RPBE at r2SCAN's lattice predicts that a boron-for-magnesium substitution (BMg) in MgO (+1 charge state, C_3v configuration) has an average distance between the defect B atom and 3 neighboring O atoms of 1.419 angstrom.